Computed values

Crystal  Symmetry  Case  Theory  Remark  Result
interstitially incorporated Ru in amorphous La2Hf2O7  -  charge state q = +1, electron chemical potential at midgap, average over the cells' most stable sites  r2SCAN  not checked against measurements; a learned potential made the glass; the glass settled further in some cells  dissolution energy relative to bulk Ru 2.64 eV; E_sol (ref. free Ru atom) -3.63 eV
OH-terminated bixbyite In2O3(111) with a bridging OH density of 3.4 nm⁻²  -  C atom (in C9H24HfN3; bonded to 3 H and N; C-N 1.46 Å; one of 2 alike) of the adsorbed product of the step O-H* + Hf(NEtMe)4 → O-Hf(NEtMe)3* + HNEtMe, θ = 0.56 nm⁻²  r2SCAN ΔSCF on r2SCAN+rVV10 geometries  not checked against measurements; the product may have lower forms  C 1s CLS referenced to C bonded to 3 H and N in free Hf(NMeEt)4, average of 4 like atoms -1.04 eV; initial-state term of the C 1s BE shift, ref. C bonded to 3 H and N in gaseous Hf(NEtMe)4 (average of 4 such atoms) -0.23 eV; C 1s CLS final-state contribution (ref. C bonded to 3 H and N, gaseous Hf(NEtMe)4, mean over 4 such atoms) -0.81 eV
a shorted capacitor of wurtzite AlN (0001) between Pt(111) electrodes  -  8 cation planes thick, fcc Pt strained to fit the film, abrupt single-domain model, with 1 N added for each outermost cation at its top interface, polarized away from the top interface, at the interface that the polarization points away from  r2SCAN+rVV10  not checked against measurements; an electrode reconstructed  distance between the film's outermost cation plane and the first electrode plane 5.48 Å; rumpling of the electrode's first atomic plane 0.17 Å; net Bader charge on the half of the electrode adjacent to the interface 2.58 e/nm²; Bader atomic charge averaged over the film's outermost N atoms -1.02 e; furthest extent of the film's nitrogen beyond its last cation layer towards the electrode 4.29 Å
β-Si3N4(0001) (NH2: 6.0/nm², NH: 6.0/nm²)  -  reaction N-Ti(NH2)(NMe2)2* + NH3 → N-Ti(NH2)2(NMe2)* + HNMe2 (co-reactant's ligand exchange; following N-H* + Ti(NMe2)4 → N-Ti(NMe2)3* + HNMe2 and then N-Ti(NMe2)3* + NH3 → N-Ti(NH2)(NMe2)2* + HNMe2; the grafted Ti is bonded to one NH of the surface), computational cell spanning 1.50 nm^2  r2SCAN+rVV10  -  computed energy gap of the unreacted thin slab including surface states 3.10 eV; computed thin-slab E_g at the TS including surface states 2.39 eV; computed E_LUMO − E_HOMO of the thin slab after the step (surface states counted, any volatile product removed) 2.81 eV
W  Pm-3n, no. 223  Si diffusing by the vacancy mechanism, on the W sublattice, in a pair with one W vacancy  r2SCAN  -  Bader charge on Si at the saddle point -0.44 e; magnetic moment of Si at the transition state 0 Bohr magnetons; saddle-point relaxation volume -9.5 Å3; d_min(Si-W) at the TS 2.49 Å
a shorted capacitor of tetragonal (P4mm) PbZr0.5Ti0.5O3 (001) between Ru(0001) electrodes  -  11 cation planes thick, ending in (Zr,Ti)O2, ordered alloy, hcp Ru strained to fit the film, abrupt single-domain model, at the interface that the polarization points away from  r2SCAN+rVV10  not checked against measurements  density of atomic contacts across the interface between film-side O and electrode-side Ru 14.7 per nm²; d_min(O_film–Ru_electrode) 2.12 Å; mean contact distance between the film's oxygen and the electrode's ruthenium atoms 2.19 Å; density of atomic contacts across the interface between film-side Zr and electrode-side Ru 14.7 per nm²; d_min(Zr_film–Ru_electrode) 2.70 Å; mean contact distance between the film's zirconium and the electrode's ruthenium atoms 3.24 Å
the aqueous cleavage of the Ge-Ge bond of Ge(OH)F2-GeH3 (a cluster model of germanium) by F⁻  -  3 further explicit waters, etchant at 1 mol/L, associative path  PBE0-D3(BJ)/SMD//B3LYP-D4  this method missed its lab check; the change with temperature is unreliable; B3LYP-D4 and ωB97M-V disagree, so the saddle may be misplaced; ωB97M-V's barriers for Ge and SiGe are far above those from measured etch rates  log10(k_Eyring/s⁻¹) per bond at 80 °C with 1 mol/L etchant -10.1
a-InGaZnO4 obtained at a quenching rate of 3 K ps⁻¹  -  O atom (bonded to 2 In and 1 Ga; 3.35 Å from the defect) at an O vacancy with one H 2.4 Å away (charge -1; as H on metal; the missing O was bonded to 2 Ga and 1 Zn; the metals nearest to the vacant site are Zn at 1.4 Å, Ga at 1.4 Å, Ga at 2.0 Å, Zn at 3.4 Å and Zn at 3.7 Å)  r2SCAN  not checked against measurements; a learned potential made the glass; it may ionize in a larger cell; metals trap two of the electrons, and in HSE06 such forms are almost never as stable as charge +1; without the cell's charged background, about 0.2 eV higher per unit of positive charge; with the core hole its sign may differ  initial-state O 1s binding energy relative to the average for oxygen in the defect-free film -0.08 eV; ΔE_B(O 1s, initial state) with respect to the same site in the defect-free cell 0.05 eV
CH3OH* → CH3O* + H* on Mo(110) precovered with 1.7 C6H6/nm²  -  periodic surface cell of 1.75 square nanometres  harmonic transition-state theory on rev-vdW-DF2  this method missed its lab check on clean surfaces' barriers  log10(k_f/s⁻¹) at 200 °C 11.2; log10(k_f/s⁻¹) at 300 °C 11.4; log10(k_f/s⁻¹) at 400 °C 11.6; common logarithm of the rate constant of the back reaction in s⁻¹ per site, at 300 °C and unit coverages -2.3
In1 P1  F-43m, no. 216  Bi on P's site at the In core of the 90° Shockley partial, Burgers vector 1/6⟨112⟩, line along ⟨110⟩, glide plane (111), core structure: glide set, with the double-period reconstruction, one defect per 16.7 Å of line  HSE06 on r2SCAN geometries  the same calculation in r2SCAN missed its lab check in Si; the core shifts or is rebuilt, so it depends on the defects' spacing; includes the potential of a charged line, which depends on the cell  segregation energy to the dislocation with E_F at VBM + 0.82 eV, sign chosen so that positive means attraction 1.06 eV; segregation energy to the dislocation with E_F at VBM + 1.35 eV, sign chosen so that positive means attraction 0.71 eV
α-cristobalite SiO2(101) with 4.9 single silanols per nm²  -  reaction O-VOCl2* + H2O + H2O → O-VOCl(OH)* + HCl + H2O (co-reactant's ligand exchange; following O-H* + VOCl3 → O-VOCl2* + HCl; the grafted V is bonded to one O of the surface), 1.63 nm² cell  rev-vdW-DF2//r2SCAN+rVV10  not checked against measurements  E_coads of both molecules before reaction, negative = bound -1.10 eV; E(separated products) − E(separated reactants) 0.07 eV; reaction energy to the adsorbed product state, referenced to the separated reactants, before desorption -0.60 eV; energy change on desorption of both gaseous reaction products 0.67 eV
extra O atom at an interstitial site near the amorphous HfO2/amorphous In3GaZn2O8 interface  -  within the a-In3GaZn2O8 film, 4.3 Å away from interface no. 2, (2 In, 2 Zn)-coordinated at net charge +2, (3 In, 1 Zn)-coordinated at net charge -2  HISS  one site in one model; includes a wider rearrangement of the stack; not converged with the cell's size; the same calculation in HSE06 missed its lab check  defect effective U parameter centered on charge state -1 -0.99 eV
hydroxylated α-Al2O3(0001) (15.3 bridging OH nm⁻²)  -  reaction O-H* + Y(MeCp)3 → O-Y(MeCp)2* + MeCpH (first ligand exchange), computational cell spanning 1.37 nm^2  r2SCAN+rVV10  -  computed energy gap of the unreacted thin slab including surface states 4.96 eV; computed thin-slab E_g at the TS including surface states 3.49 eV
surface reaction CH3CH(CH3)O_ads → CH3C(CH3)O_ads + H_ads on single-crystal Co(0001)  -  -  harmonic transition-state theory on optB88-vdW//rev-vdW-DF2  the same calculation in rev-vdW-DF2 missed its lab check on barriers  log10(k_f/s⁻¹) at 200 °C 4.2; log10(k_f/s⁻¹) at 300 °C 5.8; log10(k_f/s⁻¹) at 400 °C 6.9; common logarithm of the rate constant of the back reaction in s⁻¹ per site, at 300 °C and unit coverages 8.3
the reaction SiClI2* → SiI2* + Cl* on Ni/Si-terminated NiSi(010) (axes b < a < c)  -  -  r2SCAN+rVV10//rev-vdW-DF2  the same calculation in rev-vdW-DF2 missed its lab check  activation energy from the adsorbed reactant 0.50 eV
Ir(acac)(CO)2 on Ir(111) pre-covered with 15.5 Zn atoms per nm²  -  1.61 nm² cell, acac: acetylacetonate  RPBE//rev-vdW-DF2  the same calculation in rev-vdW-DF2 missed its lab check on clean surfaces; it binds differently on the clean surface  ΔE_ads relative to the clean surface (positive = weaker adsorption) 1.39 eV
aqueous cleavage of the Si-O bond of Si(OH)3-OGe(OH)3 (a cluster model of SiGe's oxide) by F⁻ with NH4⁺  -  associative mechanism, 3 additional explicit waters, preformed etchant complex at 1 mol/L  ωB97M-V/SMD//B3LYP-D4  this method missed its lab check  ΔE_elec of the reactant complex vs. separated reactants -77.3 kJ/mol; relative electronic energy of TS1 (Si–F bond forming, separated reactants = 0) -50.5 kJ/mol; E_elec rel. to isolated reactants (INT, adduct) -76.3 kJ/mol; ΔE(TS2, Si–O cleavage) relative to separated reactants -30.1 kJ/mol; electronic energy of the post-reaction complex with respect to the separated reactants -58.6 kJ/mol
ZrCl4 on the clean rutile GeO2(110) surface  -  adsorbed as the whole molecule, 0.93 per square nanometre  r2SCAN+rVV10  -  adsorbate net charge from Bader analysis 0.17 e; vacuum level shift ΔE_vac due to adsorption 0.34 eV
the gas-phase ligand exchange NbH3Cl2 + SiH4 → NbH4Cl + SiH3Cl  -  -  transition-state theory with Eckart tunneling on ωB97M-V//ωB97X-D3(BJ)  not checked against measurements  log₁₀ of the second-order rate constant (cm³ molecule⁻¹ s⁻¹) in the infinite-pressure limit at 100 °C -25.3; log₁₀ of the second-order rate constant (cm³ molecule⁻¹ s⁻¹) in the infinite-pressure limit at 200 °C -22.6; log₁₀ of the second-order rate constant (cm³ molecule⁻¹ s⁻¹) in the infinite-pressure limit at 300 °C -21.0; log₁₀ of the second-order rate constant (cm³ molecule⁻¹ s⁻¹) in the infinite-pressure limit at 400 °C -20.0
gaseous SbCl2  -  name: antimony dichloride  binary-encounter-Bethe (BEB) theory on G0W0 levels//ωB97X-D3(BJ)  not checked against measurements  electron energy at the ionization cross section maximum 61 eV
antipolar o-Hf0.5Zr0.5O2 (Pbca) with 12.5% Al cation substitution compensated by 3.12% vacancies on the O sublattice  -  lattice-matched to the polar phase's (001) plane under +2% biaxial strain, own minimum-energy orientation, cation disorder from a single Hf14Zr14Al4O62 SQS  r2SCAN+rVV10  not checked against measurements  E_rel (reference: monoclinic film) 83.9 meV per formula unit
near-interface N vacancy in Si2N2O/Si(001)  -  layer: amorphous Si2N2O, distance from interface 1: 4.3 Å, bonded atoms: 3 Si  HSE06  one site in one model; this method missed its lab check  isotropic 29Si hyperfine splitting constant of the atom bearing the most spin density, in the 0 charge state -694.0 MHz
reaction Cu(hfac)(vtms)* + H* → Cu(vtms)* + Hhfac* on Al-terminated θ-CuAl2(001) precovered with 13.7 H per nm²  -  1.83 nm² cell, Hhfac: hexafluoroacetylacetone (enol), hfac: hexafluoroacetylacetonate, vtms: vinyltrimethylsilane, SiC5H12  harmonic transition-state theory on rev-vdW-DF2  this method missed its lab check on clean surfaces' barriers; the surface itself rearranges; the layer rearranges into a higher form than its reference, and a lower one may exist; it may split as it lands; may include a further rebuilding of the surface; may be too fast, as any rise to the separated fragments isn't counted  log10(k_f/s⁻¹) at 200 °C, per site at unit coverages -6.3; log10(k_f/s⁻¹) at 300 °C, per site at unit coverages -2.8; log10(k_f/s⁻¹) at 400 °C, per site at unit coverages -0.3
Sc-doped polar orthorhombic HfO2 (Pca2₁) with Sc on 12.5% of cation sites and charge-compensating vacancies on 3.12% of O sites  -  ε = -2% (biaxial), (001) film, Hf28Sc4O62 SQS supercell, uniform P reversal along the tetragonal-mediated path  PBEsol  not checked against measurements; the tetragonal structure is distorted  ΔE_sw (switching barrier) 51.7 meV per formula unit; reaction energy of polarization switching, E_final − E_initial, without dopant rearrangement 24.1 meV per formula unit; switched charge density along c divided by two (P_s) 47.1 μC cm⁻²